Simulation summary

Q: What does r2SCAN give for Fe<sub>2</sub>ScSi<sub>2</sub> in Pbcm?
A: The rms displacement along one axis at 0 K (Sc) is 0.042 Å, the rms displacement along one axis at 0 K (Fe) is 0.038 Å and the rms displacement along one axis at 0 K (Si) is 0.046 Å.

Task: estimate the r2SCAN result for Ba<sub>4</sub>O<sub>12</sub>Ta<sub>2</sub>W in R3m.
Answer: formation energy -3.17 eV/atom